{"formula": "boron monoselenide", "sg": "Fmm2, orthorhombic", "case": "two-dimensional structure, N = 3 layers", "xc": "rVV10", "cleavage energy Ecl [J m-2]": 0.36}
{"formula": "Cu2 La1 P2(11-20) slab", "sg": "P-3m1, trigonal", "case": "7.9 Å thick film", "xc": "LDA", "density of electronic states g(E) within roughly 0.2 eV on either side of the Fermi level [states/eV per atom]": 0.501}
{"formula": "Sc2IrCo", "sg": "P4/mmm", "case": "neutral H interstitial, 32-atom cell", "xc": "r²SCAN", "largest host-atom relaxation distance [angstrom]": 0.083}
{"formula": "Mg2 Rh1 Zr1(110) slab", "sg": "P4mm, tetragonal", "case": "9.2 Å thick film", "xc": "PET-MAD-S 1.6 (machine-learned potential)", "surface energy [J m-2]": 1.27}
{"formula": "Ba1 Fe1 P2 Rh1(100) slab", "sg": "I-4m2, tetragonal", "case": "3.8 Å thick film", "xc": "GGA-PBEsol", "density of electronic states g(E) within roughly 0.2 eV on either side of the Fermi level [states/eV per atom]": 0.736, "max. atomic spin moment ms [μ_B]": 1.722}
{"formula": "Au3 Nb13", "sg": "Amm2, orthorhombic", "case": "neutral V_Au (next to 3 Au and 11 Nb), supercell of 32 atoms", "xc": "GGA-PBEsol", "density of electronic states g(E) within roughly 0.4 eV on either side of the Fermi level [states/eV per atom]": 0.912}
{"formula": "Cu1 Nb1 Ru2 Ta2(110) slab", "sg": "P4mm, tetragonal", "case": "4.3 Å thick film", "xc": "HSE", "computed bandgap energy [eV]": 0.00}
{"formula": "F6 K1 Mn2 Rb1", "sg": "I-42m, tetragonal", "xc": "HSE", "remark": "not the ground state", "magnetic moment [μB per atom]": 1.00}